transition-state theory on optB88-vdW//r2SCAN+rVV10 predicts that the reaction HfCl4 → HfCl3* + Cl* on bare Cu(100) (1.01 nm² cell, gas at 10 Pa) (remark: r2SCAN+rVV10 missed its lab check on sticking probabilities) has a Arrhenius activation energy of the reaction from the adsorbed state (250 °C) of 0.31 eV, a log10 of the rate constant of the reaction from the adsorbed state in s⁻¹ (250 °C) of 10.5, a log10 of the reverse rate constant in s⁻¹ (250 °C) of 11.4 and a log10 of the forward rate per site in s⁻¹, ignoring the reverse reaction (250 °C) of 4.1. transition-state theory on r2SCAN+rVV10 gives the reaction N-H* + Hf(MeCp)2Me(OMe) → N-Hf(MeCp)2(OMe)* + CH4 (Hf(MeCp)2Me(OMe) = methoxo(methyl)bis(methylcyclopentadienyl)hafnium) on AlN(0001) with 3/4 ML NH₂ and 1/4 ML NH₃ on the top-layer Al atoms (1.00 nm² periodic slab, gas held at 10 Pa) (remark: this method missed its lab check on sticking probabilities; an approximate top, which may be no true saddle; the polar slab has an unscreened field; the saddle may be that of another motion) a Arrhenius activation energy of the reaction from the adsorbed state (250 °C) of 2.06 eV, a log10 of the prefactor of the reaction from the adsorbed state in s⁻¹ (250 °C) of 11.4, a log10 of the rate constant of the reaction from the adsorbed state in s⁻¹ (250 °C) of -8.5, a log10 of the reverse rate constant in s⁻¹ (250 °C) of -2.3 and a log10 of the reaction probability per collision (250 °C) of -19.7. transition-state theory on optB88-vdW//r2SCAN+rVV10 gives the reaction HfCl4 → HfCl3* + Cl* at a full inhibitor layer of 1,3-dimethylimidazol-2-ylidene (bound by IMe → C5H7N2* + ½ H2; 3.4 per nm²) on clean (110) surface of tungsten (1.48 nm² periodic slab, gas held at 10 Pa) (remark: not checked against measurements; from a constrained structure, not a true saddle; the inhibitors move aside, over an unknown barrier; the top may be a constrained point on the way into the layer; with estimated vibrations) a Arrhenius activation energy of the reaction from the adsorbed state (250 °C) of 0.71 eV, a log10 of the rate constant of the reaction from the adsorbed state in s⁻¹ (250 °C) of 6.6, a log10 of the reverse rate constant in s⁻¹ (250 °C) of 10.6 and a log10 of the forward rate per site in s⁻¹, ignoring the reverse reaction (250 °C) of -1.2. transition-state theory on ωB97M-V//r2SCAN+rVV10 gives the reaction OH* + CF3C2H4SH → C3H4F3S* + H2O on amorphous Al₂O₃ film surface with an areal OH density of 7.2/nm² (1.11 nm² periodic slab, gas held at 10 Pa) (remark: r2SCAN+rVV10 missed its lab check on sticking probabilities; a lower path may exist; one patch of a glass that a learned potential made; the slab has a lower form) a Arrhenius activation energy of the reaction from the adsorbed state (250 °C) of 0.99 eV, a log10 of the rate constant of the reaction from the adsorbed state in s⁻¹ (250 °C) of 2.5, a log10 of the reverse rate constant in s⁻¹ (250 °C) of 3.0 and a log10 of the reaction probability per collision (250 °C) of -7.0. transition-state theory on r2SCAN+rVV10 gives the reaction C6H6N* + H2O → aniline + OH* at a full inhibitor layer of aniline (bound by aniline + OH* → C6H6N* + H2O; 2.7 per nm²) on amorphous MoO₃ slab with a surface OH density of 4.1 per nm², modeling the native oxide on molybdenum (1.46 nm² periodic slab, gas held at 10 Pa) (remark: this method missed its lab check on layers' densities and losses; from a constrained structure, not a true saddle; one patch of a glass that a learned potential made; with estimated vibrations) a Arrhenius activation energy of the reaction from the adsorbed state (250 °C) of 0.75 eV, a log10 of the prefactor of the reaction from the adsorbed state in s⁻¹ (250 °C) of 15.1, a log10 of the rate constant of the reaction from the adsorbed state in s⁻¹ (250 °C) of 7.9 and a log10 of the reaction probability per collision (250 °C) of -3.5. transition-state theory on optB88-vdW//r2SCAN+rVV10 predicts that the reaction MoF6 → MoF5* + F* (opening one of the surface's Si-N bonds) on amorphous Si3N4 with 4.3 NH2 and 4.3 NH per nm² (1.16 nm² cell, gas at 10 Pa) (remark: r2SCAN+rVV10 missed its lab check on sticking probabilities; its edge-sharing tetrahedra may be unusually reactive; one patch of a glass that a learned potential made; the slab has a lower form; with estimated vibrations) has a Arrhenius activation energy of the reaction from the adsorbed state (250 °C) of 0.51 eV, a log10 of the rate constant of the reaction from the adsorbed state in s⁻¹ (250 °C) of 8.1, a log10 of the reverse rate constant in s⁻¹ (250 °C) of 0.5 and a log10 of the forward rate per site in s⁻¹, ignoring the reverse reaction (250 °C) of 4.0. transition-state theory on r2SCAN+rVV10 gives the reaction C2H3O2* + H2 → AcOH + H* at a full inhibitor layer of acetic acid (bound by AcOH → C2H3O2* + ½ H2; 7.6 per nm²) on bare Ru(0001) (1.57 nm² cell, gas at 10 Pa) (remark: this method missed its lab check on layers' densities and losses; includes a rearrangement of the surface) a Arrhenius activation energy of the reaction from the adsorbed state (250 °C) of 1.38 eV, a log10 of the prefactor of the reaction from the adsorbed state in s⁻¹ (250 °C) of 12.9 and a log10 of the rate constant of the reaction from the adsorbed state in s⁻¹ (250 °C) of -0.4. transition-state theory on HSE06-D3(BJ)//r2SCAN+rVV10 gives the reaction Hf(NMe2)4 → Hf(NMe2)3* + NMe2* (Hf(NMe2)4 = tetrakis(dimethylamido)hafnium) on bare amorphous HfO2 (1.19 nm² cell, gas at 10 Pa) (remark: r2SCAN+rVV10 missed its lab check on sticking probabilities; one patch of a glass that a learned potential made; other bonds change too; the adsorbed molecule has a nearly broken bond) a Arrhenius activation energy of the reaction from the adsorbed state (250 °C) of 0.39 eV and a log10 of the rate constant of the reaction from the adsorbed state in s⁻¹ (250 °C) of 9.7. transition-state theory on r2SCAN+rVV10 gives the reaction O-H* + Ru(tmm)(CO)3 → O-Ru(CO)3(tmm·H)* (Ru(tmm)(CO)3 = tricarbonyl(trimethylenemethane)ruthenium) at a full inhibitor layer of HCOOH (bound by HCOOH + OH* → CHO2* + H2O; 4.1 per nm²), less one molecule per cell, on amorphous SiO₂ film surface with an areal OH density of 4.1/nm² (1.45 nm² periodic slab, gas held at 10 Pa) (remark: not checked against measurements; one patch of a glass that a learned potential made; the slab has a lower form; with estimated vibrations) a Arrhenius activation energy of the reaction from the adsorbed state (250 °C) of 1.20 eV, a log10 of the prefactor of the reaction from the adsorbed state in s⁻¹ (250 °C) of 11.9, a log10 of the rate constant of the reaction from the adsorbed state in s⁻¹ (250 °C) of 0.3, a log10 of the reverse rate constant in s⁻¹ (250 °C) of 5.0 and a log10 of the forward rate per site in s⁻¹, ignoring the reverse reaction (250 °C) of -8.4. transition-state theory on HSE06-D3(BJ)//r2SCAN+rVV10 predicts that the reaction O-H* + Hf(NMe2)4 → O-Hf(NMe2)3* + HNMe2 (Hf(NMe2)4 = tetrakis(dimethylamido)hafnium) at a full inhibitor layer of bis(dimethylamino)dimethylsilane (bound by SiMe2(NMe2)2 + H* → SiC4H12N* + C2H7N; 1.4 per nm²) on Cu₂O(100) model of the Cu native oxide, with 5.6 bridging OH sites per nm² (1.43 nm² periodic slab, gas held at 10 Pa) (remark: not checked against measurements; an unconfirmed saddle; with estimated vibrations) has a Arrhenius activation energy of the reaction from the adsorbed state (250 °C) of 0.57 eV, a log10 of the rate constant of the reaction from the adsorbed state in s⁻¹ (250 °C) of 4.4, a log10 of the reverse rate constant in s⁻¹ (250 °C) of 2.6 and a log10 of the reaction probability per collision (250 °C) of -6.1. transition-state theory on rev-vdW-DF2//r2SCAN+rVV10 predicts that the reaction [C2H5O]* + Ru(tmm)(CO)3 → [C2H5O]Ru(tmm)(CO)2* + CO (Ru(tmm)(CO)3 = tricarbonyl(trimethylenemethane)ruthenium) at a full inhibitor layer of ethanol (bound by EtOH → C2H5O* + ½ H2; 4.2 per nm²) on bare Pt(111) (1.67 nm² cell, gas at 10 Pa) (remark: not checked against measurements; an unconfirmed saddle; the reference layer relaxed to a lower form; with estimated vibrations) has a Arrhenius activation energy of the reaction from the adsorbed state (250 °C) of 1.60 eV, a log10 of the rate constant of the reaction from the adsorbed state in s⁻¹ (250 °C) of -3.7, a log10 of the reverse rate constant in s⁻¹ (250 °C) of 9.9 and a log10 of the reaction probability per collision (250 °C) of -18.7. transition-state theory on rev-vdW-DF2//r2SCAN+rVV10 predicts that the reaction Hf(NMe2)4 → C8H23HfN4* + H* (by C-H scission; Hf(NMe2)4 = tetrakis(dimethylamido)hafnium) at a full inhibitor layer of 3-hexyne (bound by hexyne → C6H9* + ½ H2; 3.3 per nm²), less one molecule per cell, on clean (110) surface of molybdenum (1.54 nm² periodic slab, gas held at 10 Pa) (remark: not checked against measurements; with estimated vibrations) has a Arrhenius activation energy of the reaction from the adsorbed state (250 °C) of 0.50 eV, a log10 of the rate constant of the reaction from the adsorbed state in s⁻¹ (250 °C) of 4.3, a log10 of the reverse rate constant in s⁻¹ (250 °C) of 4.4 and a log10 of the reaction probability per collision (250 °C) of -9.0. transition-state theory on HSE06-D3(BJ)//r2SCAN+rVV10 gives the reaction C4H12NOSi* + H2 → C4H13NOSi + H* at a full inhibitor layer of bis(dimethylamino)dimethylsilane (bound by SiMe2(NMe2)2 + H* → SiC4H12N* + C2H7N; 2.0 per nm²) on amorphous TiO₂ film surface with an areal OH density of 4.1/nm² (1.46 nm² periodic slab, gas held at 10 Pa) (remark: r2SCAN+rVV10 missed its lab check on layers' densities and losses; one patch of a glass that a learned potential made) a Arrhenius activation energy of the reaction from the adsorbed state (250 °C) of 1.71 eV, a log10 of the rate constant of the reaction from the adsorbed state in s⁻¹ (250 °C) of -5.0, a log10 of the reverse rate constant in s⁻¹ (250 °C) of 11.0, a Arrhenius activation energy of desorption of the gaseous product (250 °C) of 0.98 eV, a log10 of the rate constant of desorption of the gaseous product in s⁻¹ (250 °C) of 9.3 and a log10 of the reaction probability per collision (250 °C) of -20.4. transition-state theory on r2SCAN+rVV10 predicts that the reaction O-H* + Ru(EtCp)2 → O-Ru(EtCp)* + EtCpH (Ru(EtCp)2 = bis(ethylcyclopentadienyl)ruthenium) at a full inhibitor layer of butylphosphonic acid (bound by BuPO3H2 + OH* → PC4H10O3* + H2O; 1.4 per nm²), less one molecule per cell, on a-WO₃ surface (4.1 OH nm⁻²) representing the native oxide of tungsten (1.46 nm² periodic slab, gas held at 10 Pa) (remark: not checked against measurements; from a constrained structure, not a true saddle; one patch of a glass that a learned potential made; with estimated vibrations) has a Arrhenius activation energy of the reaction from the adsorbed state (250 °C) of 1.13 eV, a log10 of the prefactor of the reaction from the adsorbed state in s⁻¹ (250 °C) of 13.2, a log10 of the rate constant of the reaction from the adsorbed state in s⁻¹ (250 °C) of 2.2, a log10 of the reverse rate constant in s⁻¹ (250 °C) of 12.7 and a log10 of the reaction probability per collision (250 °C) of -4.8. transition-state theory on ωB97M-V//r2SCAN+rVV10 gives the reaction O-H* + Ru(tmm)(CO)3 → O-Ru(CO)3(tmm·H)* (Ru(tmm)(CO)3 = tricarbonyl(trimethylenemethane)ruthenium) on amorphous Si2N2O with 1.7 NH2, 3.4 OH and 3.4 NH per nm² (1.18 nm² cell, gas at 10 Pa) (remark: r2SCAN+rVV10 missed its lab check on sticking probabilities; its edge-sharing tetrahedra may be unusually reactive; one patch of a glass that a learned potential made; the slab has a lower form) a Arrhenius activation energy of the reaction from the adsorbed state (250 °C) of 1.21 eV, a log10 of the rate constant of the reaction from the adsorbed state in s⁻¹ (250 °C) of 0.9, a log10 of the reverse rate constant in s⁻¹ (250 °C) of 3.2 and a log10 of the forward rate per site in s⁻¹, ignoring the reverse reaction (250 °C) of -5.8. transition-state theory on optB88-vdW//r2SCAN+rVV10 predicts that the reaction MoCl5 → MoCl4* + Cl* on hydroxylated m-ZrO₂(1̄11), bridging OH coverage 4.5 nm⁻² (1.33 nm² periodic slab, gas held at 10 Pa) (remark: r2SCAN+rVV10 missed its lab check on sticking probabilities; an unconfirmed saddle; includes a rearrangement of the surface; other bonds change too; the saddle may be that of another motion; with estimated vibrations) has a Arrhenius activation energy of the reaction from the adsorbed state (250 °C) of 0.31 eV, a log10 of the rate constant of the reaction from the adsorbed state in s⁻¹ (250 °C) of 10.0 and a log10 of the forward rate per site in s⁻¹, ignoring the reverse reaction (250 °C) of 4.1. transition-state theory on rev-vdW-DF2//r2SCAN+rVV10 gives the reaction [C4H9S]* + Ru(tmm)(CO)3 → [C4H9S]Ru(tmm)(CO)2* + CO (Ru(tmm)(CO)3 = tricarbonyl(trimethylenemethane)ruthenium) at a full inhibitor layer of butanethiol (bound by BuSH → C4H9S* + H*; 5.1 per nm²), less one molecule per cell, on bare C54-TiSi2(001) (1.57 nm² cell, gas at 10 Pa) (remark: not checked against measurements; a higher saddle may lie on the way; an unconfirmed saddle; the slab has a lower form; with estimated vibrations) a Arrhenius activation energy of the reaction from the adsorbed state (250 °C) of 1.93 eV, a log10 of the rate constant of the reaction from the adsorbed state in s⁻¹ (250 °C) of -7.1 and a log10 of the reaction probability per collision (250 °C) of -21.3. transition-state theory on optB88-vdW//r2SCAN+rVV10 predicts that the reaction O-H* + Mo(PhEt)2 → O-Mo(PhEt)(PhEt·H)* (Mo(PhEt)2 = bis(ethylbenzene)molybdenum) on amorphous Ta₂O₅ film surface with an areal OH density of 4.7/nm² (1.27 nm² periodic slab, gas held at 10 Pa) (remark: r2SCAN+rVV10 missed its lab check on sticking probabilities; a lower path may exist; crowded by its periodic images; one patch of a glass that a learned potential made; the slab has a lower form) has a Arrhenius activation energy of the reaction from the adsorbed state (250 °C) of 1.12 eV, a log10 of the rate constant of the reaction from the adsorbed state in s⁻¹ (250 °C) of 1.7 and a log10 of the forward rate per site in s⁻¹, ignoring the reverse reaction (250 °C) of 1.2. transition-state theory on r2SCAN+rVV10 gives the reaction O-H* + Hf(NMe2)4 → O-Hf(NMe2)3* + HNMe2 (Hf(NMe2)4 = tetrakis(dimethylamido)hafnium) at a full inhibitor layer of butanethiol (bound by BuSH + OH* → C4H9S* + H2O; 5.2 per nm²), less one molecule per cell, on amorphous InGaZnO4 with 6.9 OH per nm² (1.16 nm² cell, gas at 10 Pa) (remark: not checked against measurements; a surface atom is drawn up, over an unknown barrier; an unconfirmed saddle; one patch of a glass that a learned potential made; the slab has a lower form; with estimated vibrations) a Arrhenius activation energy of the reaction from the adsorbed state (250 °C) of 1.34 eV, a log10 of the prefactor of the reaction from the adsorbed state in s⁻¹ (250 °C) of 10.0, a log10 of the rate constant of the reaction from the adsorbed state in s⁻¹ (250 °C) of -2.9, a log10 of the reverse rate constant in s⁻¹ (250 °C) of 8.6 and a log10 of the reaction probability per collision (250 °C) of -16.7. transition-state theory on r2SCAN+rVV10 predicts that the reaction [C4H9O3P]H* + Ru(EtCp)2 → [C4H9O3P]Ru(EtCp)* + EtCpH (Ru(EtCp)2 = bis(ethylcyclopentadienyl)ruthenium) at a full inhibitor layer of butylphosphonic acid (bound by BuPO3H2 → PC4H10O3* + ½ H2; 5.6 per nm²), less one molecule per cell, on clean (100) surface of TiN (1.78 nm² periodic slab, gas held at 10 Pa) (remark: not checked against measurements; from a constrained structure, not a true saddle; with estimated vibrations) has a Arrhenius activation energy of the reaction from the adsorbed state (250 °C) of 6.60 eV, a log10 of the prefactor of the reaction from the adsorbed state in s⁻¹ (250 °C) of 13.5, a log10 of the rate constant of the reaction from the adsorbed state in s⁻¹ (250 °C) of -50.1 and a log10 of the reaction probability per collision (250 °C) of -63.4.